DFT results

r2SCAN run on AlB2-type MnB2 in P6/mmm finished: weighted surface energy of the Wulff shape = 1.76 J/m2, Wulff shape flatness = 1.12, particle elongation (Gibbs–Wulff construction) = 1, equilibrium morphology sphericity = 0.89, formation energy of a 5 nm nanoparticle = -0.219 eV/atom
r2SCAN run on HfZrO4 in P21/c finished: weighted surface energy of the Wulff shape = 1.34 J/m2, Wulff area fraction of the main facet family = 46 %, Wulff shape flatness = 1, particle elongation (Gibbs–Wulff construction) = 1.03, equilibrium morphology sphericity = 0.87, formation energy of a 5 nm nanoparticle = -3.629 eV/atom
r2SCAN run on monoclinic C3 F6 N3 Th2 Y7 in Cm, no. 8 finished: weighted surface energy of the Wulff shape = 0.61 J/m2, Wulff area fraction of the main facet family = 59 %, Wulff shape flatness = 3.3, particle elongation (Gibbs–Wulff construction) = 1.01, equilibrium morphology sphericity = 0.68, formation energy of a 5 nm nanoparticle = -2.321 eV/atom
r2SCAN run on cubic hafnium tantalum carbide (HfTa3C4) in Pm-3m, no. 221 finished: weighted surface energy of the Wulff shape = 1.71 J/m2, Wulff shape flatness = 1, particle elongation (Gibbs–Wulff construction) = 1, formation energy of a 5 nm nanoparticle = -0.619 eV/atom
rev-vdW-DF2 run on hexagonal lead sulfide (PbS) in P-6m2, no. 187 finished: weighted surface energy of the Wulff shape = 0.44 J/m2, Wulff shape flatness = 1, particle elongation (Gibbs–Wulff construction) = 1.08, equilibrium morphology sphericity = 0.97, formation energy of a 5 nm nanoparticle = -0.461 eV/atom
r2SCAN run on tetragonal tantalum nitride (Ta2N3) in P-4m2, no. 115 (remark: with most of the surface rearranged) finished: weighted surface energy of the Wulff shape = 1.86 J/m2, Wulff area fraction of the main facet family = 52 %, Wulff shape flatness = 1.11, particle elongation (Gibbs–Wulff construction) = 1, equilibrium morphology sphericity = 0.93, formation energy of a 5 nm nanoparticle = -1.095 eV/atom
r2SCAN+rVV10 run on La2S3 in Pnma finished: weighted surface energy of the Wulff shape = 0.84 J/m2, Wulff area fraction of the main facet family = 30 %, Wulff shape flatness = 1.16, particle elongation (Gibbs–Wulff construction) = 1.31, equilibrium morphology sphericity = 0.93, formation energy of a 5 nm nanoparticle = -2.370 eV/atom
r2SCAN run on hexagonal intermetallic NaPt in P-6m2, no. 187, face: (0 0 1) (remark: with most of the surface rearranged) finished: weighted surface energy of the Wulff shape = 0.41 J/m2, Wulff area fraction of the main facet family = 64 %, Wulff shape flatness = 1, particle elongation (Gibbs–Wulff construction) = 2.16, equilibrium morphology sphericity = 0.88, formation energy of a 5 nm nanoparticle = -0.172 eV/atom
r2SCAN run on tetragonal intermetallic NaSc5Ir4Ag2 in P4/mmm, no. 123 finished: weighted surface energy of the Wulff shape = 0.99 J/m2, Wulff area fraction of the main facet family = 54 %, Wulff shape flatness = 2.58, particle elongation (Gibbs–Wulff construction) = 1, equilibrium morphology sphericity = 0.78, formation energy of a 5 nm nanoparticle = -0.624 eV/atom
r2SCAN+rVV10 run on tetragonal Hf1 Se1 Si1 in P4/nmm, no. 129 finished: weighted surface energy of the Wulff shape = 0.78 J/m2, Wulff area fraction of the main facet family = 67 %, Wulff shape flatness = 4.21, particle elongation (Gibbs–Wulff construction) = 1, equilibrium morphology sphericity = 0.67, formation energy of a 5 nm nanoparticle = -0.974 eV/atom
r2SCAN run on tetragonal Ge3 Hf2 Se1 Zn1 in P4/nmm, no. 129 finished: weighted surface energy of the Wulff shape = 0.72 J/m2, Wulff area fraction of the main facet family = 53 %, Wulff shape flatness = 2.84, particle elongation (Gibbs–Wulff construction) = 1, equilibrium morphology sphericity = 0.78, formation energy of a 5 nm nanoparticle = -0.524 eV/atom
r2SCAN run on monoclinic intermetallic BaLaPd2 in P21/m, no. 11 finished: weighted surface energy of the Wulff shape = 0.60 J/m2, Wulff area fraction of the main facet family = 28 %, Wulff shape flatness = 1.13, particle elongation (Gibbs–Wulff construction) = 1.2, equilibrium morphology sphericity = 0.89, formation energy of a 5 nm nanoparticle = -0.579 eV/atom